{"formula": "C15 SrPt₂", "xc": "r2SCAN", "lowest plasmon [eV]": 22.02}
{"formula": "VFe₂Ni₅", "sg": "#42", "xc": "r2SCAN + spin-orbit coupling", "orbital moments (spins along a, Fe) [μB]": 0.049, "orbital moments (spins along b, Fe) [μB]": 0.055}
{"formula": "ordered Ba₀.₅Ca₀.₅O", "sg": "#62", "case": "conduction electrons", "xc": "HSE06 + spin-orbit coupling", "highest power factor over relaxation time (300 K) [×10¹⁰ W/(m K² s)]": 3.6, "highest power factor over relaxation time (600 K) [×10¹⁰ W/(m K² s)]": 11, "highest power factor over relaxation time (900 K) [×10¹⁰ W/(m K² s)]": 24}
{"formula": "ordered CuTe₀.₅S₁.₅", "sg": "#9", "xc": "r2SCAN", "hole polaron mass [m_e]": 1.8}
{"formula": "Y₂Pd₃AuSi₄", "sg": "#115", "xc": "r2SCAN", "field gradient's asymmetry (Y)": 0.15, "field gradient Vzz (Au) [×10²¹ V/m²]": -1.22, "field gradient's asymmetry (Au)": 0.00, "quadrupole coupling size (Au) [MHz]": 16.1, "highest NQR line (Au) [MHz]": 8.04}
{"formula": "MgTi₅Co₄", "sg": "#123", "xc": "r2SCAN + spin-orbit coupling", "magnetic anisotropy constant [MJ/m³]": -0.074, "magnetic anisotropy energy [meV per magnetic atom]": -0.017}
{"formula": "La(H₂PO₂)₃", "sg": "#2", "case": "conduction electrons", "xc": "HSE06 + spin-orbit coupling", "Seebeck coefficient at 900 K (doping 1e+18 per cm³) [μV/K]": -786, "Seebeck coefficient at 900 K (doping 1e+19 per cm³) [μV/K]": -587, "Seebeck coefficient at 900 K (doping 1e+20 per cm³) [μV/K]": -389, "Seebeck coefficient at 900 K (doping 1e+21 per cm³) [μV/K]": -191}
{"formula": "Zr₆IrGa₂", "sg": "#189", "xc": "r2SCAN", "field gradient Vzz (Ir) [×10²¹ V/m²]": 46.6, "field gradient's asymmetry (Ir)": 0.00, "quadrupole coupling size (Ir) [MHz]": 919, "highest NQR line (Ir) [MHz]": 459}
{"formula": "ScMg₂ZrCu₂Au₂", "sg": "#115", "case": "197Au Mössbauer resonance", "xc": "r2SCAN", "quadrupole splitting (Au) [mm/s]": -0.42, "field gradient Vzz (Au) [×10²¹ V/m²]": -3.75, "field gradient's asymmetry (Au)": 0.56}
{"formula": "Mg2RuIrSn4", "sg": "Amm2", "xc": "r2SCAN", "quadrupole coupling size (Ir) [MHz]": 161, "highest NQR line (Ir) [MHz]": 80.8}
{"formula": "LaCo2GaC", "sg": "Cmcm", "xc": "r2SCAN + spin-orbit coupling", "orbital moments (spins along b, Ga) [μB]": -0.002, "orbital moments (spins along a, Ga) [μB]": -0.002}
{"formula": "ordered Cd₀.₅Zn₀.₅Te", "sg": "#115", "xc": "r2SCAN+rVV10", "mean linear thermal expansion at 300 K [ppm/K]": 7.1, "mean linear thermal expansion from 300 to 1000 K [ppm/K]": 7.4, "fully quasi harmonic thermal expansion at 300 K [ppm/K]": 7.4, "mean Gruneisen parameter at 300 K": 0.77, "thermal pressure at 300 K [MPa/K]": 0.98, "zero point swelling [% of volume]": 0.31}
{"formula": "Sr3CdRhO6", "sg": "R-3c", "xc": "r2SCAN shifted to the HSE06 gap", "direct absorption at 589 nm [per μm]": 30}
{"formula": "Ca₅In₂Sb", "sg": "#140", "case": "121Sb Mössbauer resonance", "xc": "r2SCAN", "isomer shift against InSb (Sb) [mm/s]": 0.99, "quadrupole coupling (Sb) [mm/s]": 1.33, "field gradient Vzz (Sb) [×10²¹ V/m²]": -3.04, "field gradient's asymmetry (Sb)": 0.00}
{"formula": "AlSiCN", "sg": "#156", "xc": "r2SCAN", "remark": "signs depend on the cell's orientation", "second-harmonic coefficient (d33) [pm/V]": 1.16}
{"formula": "Ta2NbFe8Al", "sg": "P3m1", "xc": "r2SCAN + spin-orbit coupling", "magnetic anisotropy constant [MJ/m³]": -1.77, "magnetic anisotropy energy [meV per magnetic atom]": -0.22}
{"formula": "Sc₃Co₂", "sg": "#12", "xc": "r2SCAN", "magnon bandwidth [meV]": 434, "fastest magnon speed [km/s]": 50}
{"formula": "Zr5MnFe4", "sg": "P4/mmm", "xc": "r2SCAN + spin-orbit coupling", "orbital moments (spins along c, Mn) [μB]": -0.003, "orbital moments (spins along a, Mn) [μB]": -0.006}
{"formula": "Sc3Rh2Ir", "sg": "P-3m1", "xc": "r2SCAN", "field gradient Vzz (Ir) [×10²¹ V/m²]": 0.48, "field gradient's asymmetry (Ir)": 0.00, "quadrupole coupling size (Ir) [MHz]": 9.51, "highest NQR line (Ir) [MHz]": 4.76}
{"formula": "In₇Sb", "sg": "#225", "xc": "r2SCAN", "energy above hull [meV/atom]": 110}
{"formula": "Na₂Cu₄S₃", "sg": "#12", "case": "hydrogen interstitial defect", "xc": "HSE06", "transition level above valence band (+1/-1) [eV]": 0.19, "transition level below conduction band (+1/-1) [eV]": 0.59}
{"formula": "metanatrolite (Na₂Al₂Si₃O₁₀)", "sg": "#5", "xc": "r2SCAN", "refractive indices for light polarised (along c)": 1.548, "refractive indices for light polarised (at θ = 46° from z and φ = 0° from x)": 1.549, "refractive indices for light polarised (along b)": 1.558}
{"formula": "Li4PtIrO6", "sg": "C2", "case": "193Ir Mössbauer spectrum", "xc": "r2SCAN", "quadrupole splitting (Ir) [mm/s]": -4.87, "field gradient Vzz (Ir) [×10²¹ V/m²]": -31.6, "field gradient's asymmetry (Ir)": 0.01}
{"formula": "Rb₄CuSi₂O₇", "sg": "#2", "case": "for T = 300 K", "xc": "r2SCAN", "median lifetime (heat carriers) [ps]": 2.7}
{"formula": "rhombohedral GeTe", "xc": "LDA, Reuss's bound, as under hydrostatic pressure", "bulk modulus [GPa]": 45, "observed": "bulk modulus 49.9 GPa"}
{"formula": "MgO", "sg": "#194", "case": "positive charge carriers (holes)", "xc": "r2SCAN + spin-orbit coupling", "Seebeck coefficient at 300 K (doping 1e+18 per cm³) [μV/K]": 670, "Seebeck coefficient at 300 K (doping 1e+19 per cm³) [μV/K]": 472, "Seebeck coefficient at 300 K (doping 1e+20 per cm³) [μV/K]": 278, "Seebeck coefficient at 300 K (doping 1e+21 per cm³) [μV/K]": 119}
{"formula": "Mg₂Hg₂SF₆", "sg": "#227", "xc": "r2SCAN", "quadrupole coupling size (Hg) [MHz]": 520, "highest NQR line (Hg) [MHz]": 260}
{"formula": "Cs2OsO3", "sg": "P63/mmc", "case": "189Os Mössbauer spectrum", "xc": "r2SCAN+rVV10", "quadrupole coupling (Os) [mm/s]": 5.54, "field gradient Vzz (Os) [×10²¹ V/m²]": 7.78, "field gradient's asymmetry (Os)": 0.00}
{"formula": "ScZrF₆", "sg": "#225", "xc": "HSE06", "computed band gap [eV]": 0.70}
{"formula": "IrAu₂Sn₄", "sg": "#12", "xc": "r2SCAN", "quadrupole coupling size (Au) [MHz]": 270, "highest NQR line (Au) [MHz]": 136}
{"formula": "Sr2FeNbO6", "sg": "P4/mmm", "xc": "r2SCAN + spin-orbit coupling", "orbital moments (spins along c, Fe) [μB]": 0.013, "orbital moments (spins along a, Fe) [μB]": 0.017}
{"formula": "Sr₃Ru₂O₉", "sg": "#2", "xc": "r2SCAN", "other spins edge below the valence band top [eV]": 0.15, "other spins edge above the conduction band bottom [eV]": 0.19}